Calculated properties

According to HISS, a phosphorus vacancy near the interface of Al2O3 with the In-terminated (001) surface of InP (1.9 Å into the InP from interface 2, the lower cation-terminated (001) face of InP against Al2O3, at a site bonded to 4 In) (remark: one site in one model; the same calculation in HSE06 missed its lab check) has an effective correlation energy U for defect charge q = -2 of -0.08 eV.
At the TASK level, near-interface H interstitial in the o-HfO2(100)/a-SiO2 stack (within amorphous SiO2, 1.8 Å off interface 1, attached to 1 O in charge state q = +1, to 1 Si in charge state q = -1) (remark: one site in one model; the H stays a proton, with its electrons on the stack's own atoms; the same calculation in HSE06 missed its lab check) shows an effective correlation energy U for defect charge q = 0 of -3.53 eV.
According to DFT-r2SCAN, interstitial oxygen near the interfaces of SiO2 on the polar basal faces of 4H-SiC (7.2 Å into 4H-SiC from interface 1, Si face (0001) of 4H-SiC against SiO2, bonded to 1 C + 2 Si at charge +2 and to 4 Si at charge -2) (remark: one site in one model; the same calculation in HSE06 missed its lab check) has an effective correlation energy U for defect charge q = -1 of -2.90 eV.
At the DFT-r2SCAN level, O interstitial near the amorphous Al2O3/amorphous InGa3Zn2O8 interface (site in a-InGa3Zn2O8 at 6.9 Å from interface no. 2, bound to 2 O in the +2 state and to 1 Ga plus 2 In in the -2 state) (remark: one site in one model; the same calculation in HSE06 missed its lab check) shows an effective correlation energy U for defect charge q = +1 of 0.50 eV.
At the TASK level, near-interface H interstitial in HfSiO4/Si(001) (0.1 Å into the Si from interface 2, the lower (001) face of Si against HfSiO4, bonded to 1 O at charge +1, bonded to 1 Si at charge -1) (remark: one site in one model; its rebonding leaves an atom further out short of a bond; the same calculation in HSE06 missed its lab check) shows an effective correlation energy U for defect charge q = 0 of -0.27 eV.
According to DFT-r2SCAN, O vacancy near the amorphous Y2O3/amorphous SiO2 interface (at a depth of 1.3 Å in amorphous Y2O3 from interface 1, 4-fold coordinated by Y) (remark: one site in one model; not converged with the cell's size; a lower structure may be missing; the same calculation in HSE06 missed its lab check) has an effective correlation energy U for defect charge q = +1 of 0.50 eV.
According to DFT-r2SCAN, H interstitial in the interfacial region of Al2O3 on In-terminated (001) InAs (2.1 Å into the InAs from interface 2, the lower cation-terminated (001) face of InAs against Al2O3, bonded to 1 As at charge +1, bonded to 1 In at charge -1) (remark: one site in one model; includes a wider rearrangement of the stack; not converged with the cell's size; a charge may be bound only by the small cell; the same calculation in HSE06 missed its lab check) has an effective correlation energy U for defect charge q = 0 of -0.47 eV.
At the DFT-HSE06 level, In interstitial near the amorphous HfO2/amorphous In3GaZn2O8 interface (0.7 Å deep into amorphous In3GaZn2O8 (interface 1), Q = +3 bonded to 5 O, Q = +1 bonded to 1 Hf + 3 O + 1 Zn) (remark: one site in one model; this method missed its lab check) shows an effective correlation energy U for defect charge q = +2 of -1.01 eV.